Computed values

formula, space group, method, result
SrAgGa3, Cmcm, DFT (r2SCAN), "L* 80; CIELAB a* 2; CIELAB b* (+ yellow, − blue) 4; metric chroma C*ab 5"
V2MnRh3, Cmmm, DFT (r2SCAN), "relative change in magnetic moment per unit volumetric strain, (dM/M)/(dV/V) 1.58; bulk modulus under hydrostatic loading 201 GPa"